Simulation summary

RPBE predicts that cubic CdTe in No. 216 (under uniaxial strain perpendicular to (111), in-plane lattice parameters fixed) has a true tensile stress (at 12% tensile strain) of 3.96 GPa, a true tensile stress (at 12.8% tensile strain) of 3.87 GPa, a true tensile stress (at 13.5% tensile strain) of 3.73 GPa and a true tensile stress (at 15% tensile strain) of 3.35 GPa. optB88-vdW on rev-vdW-DF2 geometries gives an ordered monolayer of the phosphonic acid C18H39O3P (R-PO(OH)2 → RPO3H* + ½ H2, R = octadecyl) on bare NiAl(110) (4.33 molecules per nm², 1 per cell) (remark: this kind of calculation missed its lab check; such changes were mostly too negative; noisy by about 0.05 eV) a change in work function on coating of -1.92 eV. DFT-r2SCAN predicts that an ordered alloy with chromium at a site fraction x = 1/16 on the tungsten sublattice of W in No. 229 (W₁₅Cr (Pm-3m), neutral cell, [100] uniaxial tension with lateral and shear stresses relaxed) (remark: run without spin, though a magnetic state lies lower at the highest stress) has a distance between the W-W neighbours that the load stretches most (at 0% tensile strain) of 3.177 Å, a distance between the W-W neighbours that the load stretches most (at 1% tensile strain) of 3.209 Å, a distance between the W-W neighbours that the load stretches most (at 2.5% tensile strain) of 3.257 Å, a distance between the W-W neighbours that the load stretches most (at 5% tensile strain) of 3.339 Å, a distance between the W-W neighbours that the load stretches most (at 7.5% tensile strain) of 3.419 Å and a distance between the W-W neighbours that the load stretches most (at 10% tensile strain) of 3.503 Å. r2SCAN on r2SCAN+rVV10 geometries predicts that a Si atom (in Cl5Si2; bonded to 2 Cl and Si, and to Ge of the surface) of reacted Si2Cl6 (split into Cl5Si2 (on Ge) and Cl (on Ge)) on clean Ge(100)-p(2×2) surface with asymmetric dimers (surface coverage 0.78 nm⁻²) (remark: other products may be lower) has a Bader charge of Si (ground state) of 1.55 e, a Bader charge of Si (with the core hole, counting its charge) of 0.58 e and an adsorbate's gain of Bader electrons with the core hole (which overstates the charge transfer) of 0.65. r2SCAN on HSE06 geometries predicts that a Ti–P defect pair (Ti_Si–P_Si) in 4H-SiC (4H polytype, charge 0, spin 1/2, on the quasi-cubic site of Si and the quasi-cubic site of Si, about C1 symmetry, nucleus: P with 4 C at 1.75 to 1.83 Å, part of the defect, 3.16 Å from the atom with the most spin) has a net spin on the atom (in its Voronoi cell) of 0.022 electrons. DFT-r2SCAN gives Nb diffusion along the coincidence-site-lattice interface between Mo(110) and Ti-terminated TiN(111) (14:13 coincidence cell, rotation angle 0.8°, TiN strained by 0.2% and -2.7%) (remark: this method missed its lab check; an idealized interface) an energy of the substitutional Nb above the most stable state of Nb there of 0.00 eV and an energy of the pair of substitutional Nb and a vacancy on Mo sites above the most stable state of Nb there of 2.83 eV. r2SCAN with a full core hole gives an O atom (neighbours Zn at 1.93 Å (which has 4 O), Ga at 1.95 Å (4 O), Zn at 2.07 Å (4 O), Zn at 2.16 Å (4 O)) in amorphous gallium-zinc oxide (1:1 Ga:Zn) (no defects, quench #8, broadening = 1 eV, energy calibrated to expt. ZnO peak) (remark: not checked against measurements; a learned potential made the glass) a peak cross-section of the O K-edge absorption (the only peak) of 1.42 Mb. DFT-r2SCAN gives an O atom (bonded to 3 In and 1 Ga; 3.61 Å from the defect) at interstitial H (charge +1; as a hydroxyl; nearest metals In at 2.5 Å, In at 2.6 Å, In at 2.8 Å, Ga at 2.8 Å and In at 3.1 Å) in amorphous indium-gallium oxide (2:1 In:Ga) (remark: such values missed their lab check; a learned potential made the glass; the sign means little, as η is near 1) a quadrupole coupling C_Q of ¹⁷O of -2.41 MHz and a field-gradient asymmetry η of 1.